DFT results

compound  symmetry  method  total magnetic moment per atom [μB/atom]
Y2BiRuO8  Cmmm  r²SCAN  0.00
Au$_{2}$GaTa$_{2}$Se$_{4}$  P3m1  r2SCAN+rVV10  0.00
NH4OsCl6  P-1  r2SCAN+rVV10  0.00
Ru$_{2}$MnGa  P4/mmm  r²SCAN  0.00
WFe$_{2}$B$_{4}$  Immm  r²SCAN  0.00
YbCuW$_{2}$O$_{8}$  P2/c  r²SCAN  0.08
TlCrP$_{2}$O$_{7}$  P2$_{1}$/c  r2SCAN+U  0.00
Ca$_{6}$Pt$_{2}$In  Immm  r²SCAN  0.07
LiAgCuCl$_{4}$  Imma  r2SCAN+U  0.00
TiVO$_{3}$  R3c  r2SCAN+U  0.00
CePaN$_{2}$Te  I4mm  r²SCAN  0.20
NaFeP$_{2}$O$_{6}$F$_{2}$  P2$_{1}$/c  r2SCAN+U  0.00